At the r2SCAN+rVV10 level, a Sb atom occupying a Se lattice site (SbSe) in orthorhombic GeAsSe (space group Pnna) shows a closest antimony–germanium distance, charge state +1 of 2.68 Å, a distance of the Sb atom from the lattice site, charge +1 of 0.74 Å, a closest antimony–germanium distance, charge state 0 of 2.61 Å, a distance of the Sb atom from the lattice site, charge 0 of 0.39 Å, a closest antimony–germanium distance, charge state -1 of 2.56 Å and a distance of the Sb atom from the lattice site, charge -1 of 0.35 Å.